rVV10 run on ordered Hf0.5Zr0.5Se1.5Te0.5 [P3m1, No. 156] finished: formation energy per atom = -1.17 eV per atom
HSE run on LaScAs [P4/nmm, No. 129] finished: incompressibility = 72 GPa
r²SCAN run on MgSn2Bi2 [Cmc21, No. 36] finished: volume = 28.8 Å^3/atom
GGA-PBEsol run on Co3Al2Ge2 [Immm], -1% biaxial strain in the (100) plane finished: volume = 12.5 Å^3/atom
r²SCAN run on Si2S3O [C2, No. 5], ε_biax = +3% in the (010) plane finished: min. optical phonon freq. at Γ (imag. as negative) = 101.4 1/cm
r²SCAN run on PtZnF6 [R-3] finished: min. optical phonon freq. at Γ (imag. as negative) = 143.1 1/cm, average high-frequency dielectric constant = 3.021, n_avg (long-wavelength limit, mean over directions) = 1.738, n_e − n_o = 0.043
LAK run on CaHOBr [P63mc] finished: calculated electronic band gap = 5.21 eV
HSE run on CdPt5Sb [P4/mmm, No. 123] finished: density of states N(E) averaged over approximately E_F ± 0.2 eV = 0.323 states/eV per atom, modulus of rigidity (Hill average) = 62.57 GPa, Hill Young's modulus E_H = 169.4 GPa, C11 = 243.5 GPa, C12 = 167.3 GPa, C13 = 166.8 GPa
r²SCAN run on Na2Li2SnO4 [C2/m, No. 12] (remark: doubtful) finished: directionally averaged hole effective mass (harmonic mean) = 1.784 m_e
GGA-PBEsol run on ordered Ba0.5Ca0.5AuSb [P-3m1, No. 164] (remark: without LO-TO splitting) finished: highest-frequency Γ mode without LO–TO splitting = 185 1/cm
PBEsol+D3(BJ) run on Rb2AsBr5 [I4mm, No. 107] finished: average high-frequency dielectric constant = 3.476, n_avg (long-wavelength limit, mean over directions) = 1.865, n_e − n_o = -0.209
MS0 run on Pd2Ge [P4/nmm] finished: formation energy per atom = -0.58 eV per atom